| compound | space group | system | method | remark | result |
|---|---|---|---|---|---|
| MgSe6Zn5 | Pmm2 | neutral zinc monovacancy (site 1 of 3), 24-atom cell | revPBE+D3 | doubtful: the moment doesn't fit the electron count, so bands are partly filled on this k-mesh | net spin moment of the cell 1.065 μB; largest spin moment on one atom 0.275 μB |
| CsCdBr3 | P63/mmc | Sb substituting for Cd, 1 in 6 | SCAN | - | net spin moment of the cell 1 μB; largest spin moment on one atom 0.334 μB |
| CoFe | R-3m | substitutional rhodium on the iron site, 1 in 16 | revPBE | doubtful | net spin moment of the cell 63.43 μB |
| wurtzite CSi | - | substitutional gallium on the silicon site, 5.56% Ga | revPBE | doubtful | net spin moment of the cell 0.333 μB; largest spin moment on one atom 0.028 μB |
| γ-Si3N4 | Fd-3m | neutral N vacancy, 28-atom cell | PBEsol | doubtful | net spin moment of the cell 0.304 μB; largest spin moment on one atom 0.093 μB |
| Hf2S6Ti | - | neutral hafnium monovacancy in a sheet, 36-atom cell | PBEsol | doubtful: the moment doesn't fit the electron count, so bands are partly filled on this k-mesh | net spin moment of the cell 1.5 μB; largest spin moment on one atom 0.154 μB |
| chalcopyrite CuGaSe2 | I-42d | Ni substituting for Cu, 1 in 8 | PBEsol | - | net spin moment of the cell 0.968 μB; largest spin moment on one atom 0.596 μB |
| RuAl2 | I4/mmm | Fe substituting for Ru, under -0.5% of biaxial strain in the (001) plane, 1 in 9 | PBE | doubtful | net spin moment of the cell 0.296 μB; largest spin moment on one atom 0.463 μB |
| CoCO3 | R-3c | In substituting for Co, 1 in 8 | LDA+U | not the ground state | net spin moment of the cell 20 μB; largest spin moment on one atom 2.580 μB |
| ordered Mg0.4Zn0.6O | Cm | substitutional lithium on the zinc site (site 3 of 3), 1 in 9 | r²SCAN | doubtful | net spin moment of the cell 0.256 μB; largest spin moment on one atom 0.032 μB |
| Co2MgS4 | Fd-3m | neutral cobalt self-interstitial, 28-atom cell | PBEsol | doubtful: the moment doesn't fit the electron count, so bands are partly filled on this k-mesh | net spin moment of the cell 0.877 μB; largest spin moment on one atom 0.454 μB |
| Mg2Zn3S5 | Cm | N substituting for S (site 1 of 5), 1 in 15 | PBEsol | doubtful: the moment doesn't fit the electron count, so bands are partly filled on this k-mesh | net spin moment of the cell 0.597 μB; largest spin moment on one atom 0.133 μB |
| ordered Sn0.1Ge0.2Si0.7 | Cm | neutral germanium monovacancy (next to 4 Si), 30-atom cell | PBEsol | doubtful | net spin moment of the cell 0.172 μB; largest spin moment on one atom 0.020 μB |
| Na2S3Zn2 | P21/c | substitutional lead on the sodium site, 1 in 8 | PBE | - | net spin moment of the cell 1.001 μB; largest spin moment on one atom 0.192 μB |
| wurtzite GaN | - | neutral nitrogen self-interstitial, 36-atom cell | PBEsol | - | net spin moment of the cell 1 μB; largest spin moment on one atom 0.374 μB |
| ordered Mg0.25Zn0.75O | Cm | substitutional copper on the magnesium site (site 2 of 2), 1 in 4 | PBEsol+D3 | - | net spin moment of the cell 1 μB; largest spin moment on one atom 0.557 μB |
| ordered InAs0.8Sb0.2 | Cm | neutral indium on the arsenic site (site 1 of 4), 30-atom cell | PBEsol | - | net spin moment of the cell 0.013 μB; largest spin moment on one atom 0.001 μB |
| GaSe | - | neutral gallium on the selenium site in a sheet, 36-atom cell | PBEsol+D3(BJ) | doubtful | net spin moment of the cell 0.998 μB |
| Al2InO6Sc | R3 | neutral scandium monovacancy, 40-atom cell | LAK | - | net spin moment of the cell 3 μB; largest spin moment on one atom 0.484 μB |
| zincblende AsIn | - | neutral arsenic monovacancy, 32-atom cell | PBEsol | doubtful | net spin moment of the cell 0.272 μB; largest spin moment on one atom 0.011 μB |
| cubic OSZr | - | substitutional nitrogen on the sulfur site, 1 in 8 | PBEsol | - | net spin moment of the cell 1 μB; largest spin moment on one atom 0.518 μB |
| chalcopyrite AlCuS2 | - | substitutional cadmium on the copper site, 1 in 8 | PBE | doubtful | net spin moment of the cell 0.133 μB; largest spin moment on one atom 0.011 μB |
| CdS6Zn5 | P3m1 | neutral zinc monovacancy (site 3 of 5), 48-atom cell | LDA | doubtful: the moment doesn't fit the electron count, so bands are partly filled on this k-mesh | net spin moment of the cell 0.669 μB; largest spin moment on one atom 0.112 μB |
| anti-CdCl2-type Cs2O | R-3m | substitutional nitrogen on the oxygen site, 14.3% N | PBEsol | - | net spin moment of the cell 1 μB; largest spin moment on one atom 0.591 μB |